Simulation summary

Within PBE+D3(BJ), an isolated sheet of manganese bismuth telluride MnBi2Te4 (R-3m, rhombohedral) (1 monolayer) (remark: not the ground state) is found to have an average nearest-neighbor distance of 2.967 angstrom, a thickness excluding van der Waals radii of 10.84 angstrom and a lattice constant a of 4.262 angstrom. The (10-10) face of wurtzite indium nitride (P63mc, hexagonal) (12.3 Å thin film) was studied in r2SCAN meta-GGA, where its average nearest-neighbor distance equals 2.115 angstrom, its height difference between the highest and lowest nuclei in the film equals 10.25 angstrom and its minimum distance between any two atoms equals 2.044 angstrom. Within DFT (PBEsol), the (11-20) face of zirconium tungsten carbide ZrWC2 (P-6m2, hexagonal) (4.6 Å thin film) is found to have an average nearest-neighbor distance of 2.075 angstrom, a height difference between the highest and lowest nuclei in the film of 3.176 angstrom and a minimum distance between any two atoms of 1.977 angstrom. The (001) surface of B20 MnSi (P213) (4.5 Å film) was studied in DFT (PBEsol), where its average nearest-neighbor distance equals 2.339 angstrom, its height difference between the highest and lowest nuclei in the film equals 2.985 angstrom and its minimum distance between any two atoms equals 2.306 angstrom. The (010) surface of FeCoNi (Imm2) (3.5 Å film) was studied in DFT (PBEsol), where its average nearest-neighbor distance equals 2.381 angstrom, its height difference between the highest and lowest nuclei in the film equals 1.672 angstrom and its minimum distance between any two atoms equals 2.377 angstrom. The (001) face of wolframite-type scandium tantalate (P2/c, monoclinic) (7.7 Å thin film) was studied in DFT (PBE), where its average nearest-neighbor distance equals 1.936 angstrom, its height difference between the highest and lowest nuclei in the film equals 6.804 angstrom and its minimum distance between any two atoms equals 1.856 angstrom. The (010) face of LaCN2Cl (P21/m, monoclinic) (8.0 Å thin film) was studied in DFT (PBEsol), where its average nearest-neighbor distance equals 1.784 angstrom, its height difference between the highest and lowest nuclei in the film equals 6.821 angstrom and its minimum distance between any two atoms equals 1.211 angstrom. Within DFT (PBE), the (001) face of α-cristobalite silica (7.1 Å thin film) is found to have an average nearest-neighbor distance of 1.589 angstrom, a height difference between the highest and lowest nuclei in the film of 6.307 angstrom and a minimum distance between any two atoms of 1.527 angstrom. The (110) face of Hf-Zr-Zn compound HfZrZn2 (P4mm, tetragonal) (4.3 Å thin film) was studied in DFT (PBE), where its average nearest-neighbor distance equals 2.790 angstrom, its height difference between the highest and lowest nuclei in the film equals 2.186 angstrom and its minimum distance between any two atoms equals 2.676 angstrom. The (11-20) face of tantalum tungsten nitride TaWN2 (P-6m2, hexagonal) (7.3 Å thin film) was studied in DFT (PBE), where its average nearest-neighbor distance equals 2.125 angstrom, its height difference between the highest and lowest nuclei in the film equals 5.711 angstrom and its minimum distance between any two atoms equals 2.037 angstrom. Within DFT (PBE), a thin (0001)-oriented layer of Rh-Pd compound RhPd2 (t_film ≈ 14 Å, surface ∥ parent {111}_cubic, outermost Pd → Pt) is found to have an average nearest-neighbor distance of 2.737 angstrom, a thickness excluding van der Waals radii of 11.22 angstrom and a shortest interatomic distance between a substituted site and the remainder of the film of 2.759 angstrom. Within PBE+D3(BJ), an isolated sheet of WMoSe3Te (P2/m, monoclinic) (number of layers: 2) is found to have an average nearest-neighbor distance of 2.562 angstrom, a thickness excluding van der Waals radii of 10.12 angstrom and a mean layer spacing of 6.686 angstrom. The (010) face of hafnium zirconium silicide HfZrSi2 (P21/c, monoclinic) (13.8 Å thin film) was studied in DFT (PBEsol), where its average nearest-neighbor distance equals 2.554 angstrom, its height difference between the highest and lowest nuclei in the film equals 12.24 angstrom and its minimum distance between any two atoms equals 2.413 angstrom. Within DFT (PBE), the (110) face of nantokite (copper(I) chloride) (7.7 Å thin film) is found to have an average nearest-neighbor distance of 2.226 angstrom, a height difference between the highest and lowest nuclei in the film of 6.422 angstrom and a minimum distance between any two atoms of 2.208 angstrom. Within DFT-LDA, the (110) face of sphalerite-type cadmium telluride (6.8 Å thin film) is found to have an average nearest-neighbor distance of 2.743 angstrom, a height difference between the highest and lowest nuclei in the film of 4.929 angstrom and a minimum distance between any two atoms of 2.731 angstrom. The (110) face of platinum tetrafluoride (PtF4) (Fdd2, orthorhombic) (13.5 Å thin film) was studied in DFT (PBE), where its average nearest-neighbor distance equals 1.925 angstrom, its height difference between the highest and lowest nuclei in the film equals 12.99 angstrom and its minimum distance between any two atoms equals 1.874 angstrom. Within DFT (PBE), the (010) face of Mn-Fe-Co compound MnFe2Co (Imm2, orthorhombic) (8.1 Å thin film) is found to have an average nearest-neighbor distance of 2.406 angstrom, a height difference between the highest and lowest nuclei in the film of 6.202 angstrom and a minimum distance between any two atoms of 2.372 angstrom. The (001) surface of rock-salt YAs (Fm-3m) (8.7 Å film) was studied in DFT (PBE), where its average nearest-neighbor distance equals 2.865 angstrom, its height difference between the highest and lowest nuclei in the film equals 5.945 angstrom and its minimum distance between any two atoms equals 2.813 angstrom. Within PBE+D3(BJ), an isolated sheet of molybdenum rhenium sulfide Mo2ReS6 (Cm, monoclinic) (1 monolayer) is found to have an average nearest-neighbor distance of 2.383 angstrom, a thickness excluding van der Waals radii of 3.172 angstrom, a lattice constant a of 3.141 angstrom and a b of 16.58 angstrom. The (010) surface of HfTi3N4 (C2/m) (4.6 Å film) was studied in DFT (PBEsol), where its average nearest-neighbor distance equals 2.051 angstrom, its height difference between the highest and lowest nuclei in the film equals 3.009 angstrom and its minimum distance between any two atoms equals 2.016 angstrom. Within r2SCAN meta-GGA, the (010) face of hafnium titanium silicide HfTiSi2 (P21/m, monoclinic) (5.5 Å thin film) is found to have an average nearest-neighbor distance of 2.485 angstrom, a height difference between the highest and lowest nuclei in the film of 3.944 angstrom and a minimum distance between any two atoms of 2.377 angstrom. Within PBE+D3(BJ), an isolated sheet of 1T-tin diselenide (P-3m1, trigonal) (number of layers: 2) is found to have an average nearest-neighbor distance of 2.725 angstrom, a thickness excluding van der Waals radii of 9.202 angstrom and a mean layer spacing of 6.010 angstrom. Within DFT (PBE), the (10-10) face of wurtzite boron nitride (6.6 Å thin film) is found to have an average nearest-neighbor distance of 1.423 angstrom, a height difference between the highest and lowest nuclei in the film of 8.100 angstrom and a minimum distance between any two atoms of 1.423 angstrom. Within DFT (PBE), the (11-20) face of tantalum monosulfide (TaS) (P-6m2, hexagonal) (9.8 Å thin film) is found to have an average nearest-neighbor distance of 2.502 angstrom, a height difference between the highest and lowest nuclei in the film of 8.695 angstrom and a minimum distance between any two atoms of 2.427 angstrom.